{"formula": "Ba2Au3In2", "sg": "C2/m", "xc": "r2SCAN meta-GGA", "electrons per atom (filled shells, In 5p)": 2.3, "band centre from the Fermi level (filled shells, In 5p) [eV]": -2.68}
{"formula": "Pt8ZnAl2", "sg": "C2/m", "xc": "r2SCAN meta-GGA", "mean interband ε2 from 800 to 2500 nm": 49}
{"formula": "CaPd4In6", "sg": "I-42m", "xc": "r2SCAN meta-GGA", "mean interband ε2 from 800 to 2500 nm": 31}
{"formula": "Ti5C4O", "sg": "Immm", "xc": "r2SCAN meta-GGA", "formation energy [eV/atom]": -1.40}
{"formula": "NbFeAs", "sg": "F-43m", "xc": "r2SCAN meta-GGA", "volume [Å³/atom]": 15.1}
{"formula": "VNi2Pt5", "sg": "Pbam", "xc": "r2SCAN meta-GGA", "states at the Fermi level [per eV per atom]": 0.97}
{"formula": "Rh6Zn5Sb", "sg": "Immm", "xc": "r2SCAN meta-GGA", "resistivity times mean free path along worst axis [×10⁻¹⁶ Ω m²]": 15.2}
{"formula": "Na2PuSe2S", "sg": "C2/m", "xc": "r2SCAN meta-GGA", "volume [Å³/atom]": 25.0}
{"formula": "C13H6F4I2N2S", "sg": "P-1", "xc": "r2SCAN+rVV10", "field gradient Vzz (S) [×10²¹ V/m²]": 21.6, "field gradient's asymmetry (S)": 0.37, "quadrupole coupling size (S) [MHz]": 36.3, "highest NQR line (S) [MHz]": 18.6}
{"formula": "Cs2KAsCl6", "sg": "Fm-3m", "xc": "HSE06 hybrid DFT", "theoretical band gap [eV]": 4.32}
{"formula": "tantalum arsenide (TaAs)", "sg": "I41md", "xc": "r2SCAN meta-GGA", "bulk modulus [GPa]": 188}
{"formula": "Ac5W2O12", "sg": "P1", "xc": "r2SCAN+U", "formation energy [eV/atom]": -3.26}